Within r²SCAN, the 197Au Mössbauer spectrum of La2IrPdAu in P4/nmm is found to have a quadrupole splitting (Au) of -2.75 mm/s, a field gradient Vzz (Au) of -26.0 ×10²¹ V/m² and a field gradient's asymmetry (Au) of 0.00.
Bi2IrSe4Cl in C2/m was studied in r2SCAN+rVV10, where its field gradient Vzz (Ir) equals 8.80 ×10²¹ V/m² and its field gradient's asymmetry (Ir) equals 0.74.
Within r2SCAN+rVV10, RbHgInBr4 in C2/m is found to have a field gradient Vzz (Hg) of -4.49 ×10²¹ V/m² and a field gradient's asymmetry (Hg) of 0.35.
CaHgP2O7 in P-1 was studied in r²SCAN, where its field gradient Vzz (Hg) equals 15.7 ×10²¹ V/m² and its field gradient's asymmetry (Hg) equals 0.81.
Within r2SCAN+SOC, LaFe2Si in R3m is found to have an orbital moments (spins along c, La) of -0.020 μB, an orbital moments (spins along c, Si) of -0.005 μB, an orbital moments (spins along a, La) of -0.019 μB and an orbital moments (spins along a, Si) of -0.001 μB.
Within r2SCAN+U, BaEu2CoO5 in Immm is found to have a unscreened plasma energy of free electrons of 0.77 eV, a least unscreened plasma energy over polarisations of 0.53 eV, a lowest plasmon of 1.22 eV, a width of clear window above plasmon of 0.00 eV, a sunlight absorbed by an opaque piece of 85 % and a daylight through a 10 nm film of 88 %.
Within r2SCAN+SOC, La2MnIr3Sb4 in P-4m2 is found to have an orbital moments (spins along c, Mn) of 0.032 μB and an orbital moments (spins along [110], Mn) of 0.052 μB.
Pm-3m Fe4N(100) on I41md NbP(001) was studied in r2SCAN+rVV10 (remark: the work of separation and contact potential missed their lab checks), where its work of separation equals 3.86 J/m², its shortest distance across equals 2.23 Å and its contact potential equals -0.24 eV.
Within r2SCAN+rVV10, TlOsOCl4 in C2/m is found to have a field gradient's asymmetry (Tl) of 0.43, a field gradient Vzz (Os) of -36.7 ×10²¹ V/m², a field gradient's asymmetry (Os) of 0.13, a quadrupole coupling size (Os) of 764 MHz and a highest NQR line (Os) of 383 MHz.
Within r²SCAN, 197Au Mössbauer spectroscopy of PdAuBi in I4mm is found to have a quadrupole splitting (Au) of -1.00 mm/s, a field gradient Vzz (Au) of -9.40 ×10²¹ V/m² and a field gradient's asymmetry (Au) of 0.00.
WCrRuPt in Pmmm was studied in r²SCAN, where its field gradient Vzz (W) equals -2.78 ×10²¹ V/m².
Na4Pd3IrO8 in C2/m was studied in r²SCAN, where its field gradient Vzz (Ir) equals -33.3 ×10²¹ V/m², its field gradient's asymmetry (Ir) equals 0.33, its quadrupole coupling size (Ir) equals 657 MHz and its highest NQR line (Ir) equals 335 MHz.